Simulation summary

As4GeSe7 (P-3m1), Zr(As) by derived from HSE06, and from the study of a defect (r²SCAN+rVV10, against HSE06's band edges) -> formation energy of ionised Zr at the conduction-band bottom 0.79 eV